Calculations on VNbO₄ in #119 with SCAN (remark: doubtful: it includes the strain energy of another functional's geometry) yield an E − E(Pc) of 37.48 meV atom⁻¹.